| Formula | Symmetry | System | Theory | Remark | Result | experimental value |
|---|---|---|---|---|---|---|
| Cu$_{4}$CaP$_{2}$ | R-3m | (0001) biaxial strain, ε = +1% | r²SCAN | - | lowest zone-centre optic mode frequency (negative when imaginary) 64.36 cm^-1 | - |
| ZrHfGe$_{2}$O$_{8}$ | Cmmm | - | r²SCAN | - | directional harmonic mean hole mass ⟨1/m$_{h}$*⟩⁻¹ 1.719 m0 | - |
| NiZr$_{4}$Ge | I422 | - | r²SCAN | - | unit cell dimension a 6.542 angstrom; cell parameter along the c axis 5.398 angstrom; density 7.132 g/cm³; average nearest-neighbour interatomic distance 2.771 angstrom | - |
| ordered Ge$_{0.75}$Sn$_{0.25}$C | Pm | - | PET-OMAD-S (machine-learned potential) | - | ΔE$_{f}$ 0.83 eV/atom | - |
| PbGeO4 | P21/c | - | MACE-MPA-0 (machine-learned potential) | - | Debye temperature (elastic) 427.7 K | - |
| Al$_{2}$GaIn$_{3}$As$_{6}$ | P-4m2 | - | GGA-PBEsol | - | ΔE$_{f}$ -0.28 eV/atom | - |
| Al$_{4}$N$_{3}$P | P-43m | - | r²SCAN | - | ΔE$_{f}$ -1.14 eV/atom | - |
| AgGaSn2 | P4/mmm | - | HSEsol | - | lowest zone-centre optic mode frequency (negative when imaginary) 36.87 cm^-1 | - |
| Ba2Ag | Amm2 | - | HSE | - | DOS within ~0.2 eV of E$_{F}$ 0.761 states/eV per atom; average Fermi velocity 4.227 10⁵ m/s | - |
| AlMn$_{2}$Ge | I4mm | - | PET-OMat-S (machine-learned potential) | - | ΔE$_{f}$ -0.18 eV/atom | - |
| zirconium dioxide (ZrO$_{2}$) | Pca2$_{1}$ | - | r²SCAN | without LO-TO splitting | ω$_{max}$(Γ) 724 cm^-1 | ZrO2 (monoclinic, P21/c): highest zone-centre phonon 757 cm⁻¹ (highest Raman-active mode, Raman spectroscopy) |
| Cd$_{3}$Zn$_{2}$MgSe$_{3}$Te$_{3}$ | Cm | - | GGA-PBEsol | - | bulk modulus B 46 GPa | - |